LAK run on BaNiF4 (Cmc2_1, No. 36) finished: total magnetic moment per atom = 0.34 Bohr magnetons per atom
GGA-PBEsol run on CuF2, 2D form finished: largest single-site spin moment (m_max) = 0.693 μB